Calculated properties

O vacancy with added H near the amorphous Al₂O₃/amorphous SiO₂ interface (2.1 Å into the a-Al₂O₃ from interface 1) was studied in HSE (remark: one site in one model; an unsure charge correction; a lower structure may be missing; the passivant doesn't stay bonded at the defect; its depth differs with its charge; not checked against measurements), where its energy to release H to an interstitial site 2.1 Å into amorphous Al₂O₃, Fermi level at the VBM of amorphous Al₂O₃ equals -0.67 eV.